Simulation summary

thermal ALD of ScSi on Sc/Si-terminated ScSi(010) (axes c < a < b) from Sc(MeCp)3, then SiH3N(CH3)2, doses: 10 Pa for 2 s then 100 Pa for 10 s, with 5 s purges / a mean-field microkinetic model on rev-vdW-DF2 (worse than guessing on published processes) (remark: this model missed its lab check; the model has no silicide that is richer in Si; growth from the precursor alone may be false; the precursor already loosens a ligand as it lands; the model has no sink for the precursor's carbon, so any that stays limits growth; no growth of ScSi, with solid C favoured; that may be false, as this functional puts deposition too far uphill; not yet steady) / net Sc growth per cycle (300 °C) 0.00 atoms/nm²